Simulation summary

We ran mBJ on Tl2SeO3 (P321) and found that its calculated offset of the smallest direct gap above Eg from the modified Becke–Johnson (mBJ) potential is 0.19 eV.